Q: What does LDA give for Au3Ni (Pm-3m) (on the lattice of Pt3Ni) (remark: doubtful)?
A: The DOS within ~0.2 eV of E_F is 0.442 states/eV per atom.

Q: What does PBE give for ScNbSi2 (Pmc21) (-0.5% (001) biaxial strain)?
A: The DOS within ~0.2 eV of E_F is 0.267 states/eV per atom, the energy relative to the unstrained structure is 0.753 meV atom⁻¹ and the average in-plane stress (σ_xx + σ_yy)/2 (tensile > 0) is -1.337 GPa.

Task: estimate the LDA result for Mo2PS2 (R-3m).
Answer: DOS within ~0.2 eV of E_F 0.647 states/eV per atom

Task: estimate the LDA result for NiCuIn3 (P3m1) (under uniaxial strain of -1.5% in the [1-100] direction, other dimensions fixed).
Answer: DOS within ~0.2 eV of E_F 0.230 states/eV per atom

Task: estimate the LDA+SOC result for C15 HfV2 (Fd-3m).
Answer: DOS within ~0.2 eV of E_F 1.848 states/eV per atom

Task: estimate the PBEsol result for EuAu2Sn (Fm-3m) (biaxially strained by +2.4% in the (110) plane, cell otherwise fixed) (remark: doubtful).
Answer: DOS within ~0.2 eV of E_F 1.070 states/eV per atom and spin polarization ratio near the Fermi energy 64.68 %

Task: estimate the r2SCAN result for In4S (P-421c).
Answer: DOS within ~0.2 eV of E_F 0.391 states/eV per atom

Q: What does LDA give for VSn2S2Se4 (Cm) (biaxially strained by +2.25% in the (001) plane, cell otherwise fixed)?
A: The DOS within ~0.2 eV of E_F is 0.547 states/eV per atom, the spin polarization ratio near the Fermi energy is 47.50 % and the highest spin magnetic moment among all atomic sites is 0.815 Bohr magnetons.

Task: estimate the TPSS result for CsCl-type TaRu.
Answer: DOS within ~0.2 eV of E_F 1.506 states/eV per atom and average v_F 3.449 10⁵ m/s

Q: What does PBE give for diindium selenide (In2Se) (I4/mmm)?
A: The DOS within ~0.2 eV of E_F is 0.201 states/eV per atom and the average v_F is 5.676 10⁵ m/s.

Q: What does PBEsol give for Ta4N5 (I4/m)?
A: The DOS within ~0.2 eV of E_F is 0.170 states/eV per atom.

Q: What does LDA give for NbW (Cmmm)?
A: The DOS within ~0.2 eV of E_F is 0.567 states/eV per atom and the average v_F is 8.208 10⁵ m/s.

Q: What does PBE give for a freestanding sheet of HfBiCl (both in-plane lattice constants changed by +2%)?
A: The DOS within ~0.2 eV of E_F is 0.599 states/eV per atom and the average in-plane stress σ_2D (+ tensile, − compressive) is 1.854 N/m.

Task: estimate the PBEsol result for niobium diarsenide (NbAs2) (C2/m) (remark: doubtful).
Answer: DOS within ~0.2 eV of E_F 0.100 states/eV per atom

Q: What does PBEsol give for Ti4CdAlC2 (P-6m2) (biaxially strained by +1.6% in the (10-10) plane, cell otherwise fixed)?
A: The DOS within ~0.2 eV of E_F is 0.535 states/eV per atom, the energy relative to the unstrained structure is 6.803 meV atom⁻¹ and the average in-plane stress (σ_xx + σ_yy)/2 (tensile > 0) is 4.798 GPa.

Task: estimate the PBEsol result for zirconium silicon telluride (ZrSiTe) (P4/nmm) (remark: doubtful).
Answer: DOS within ~0.2 eV of E_F 0.091 states/eV per atom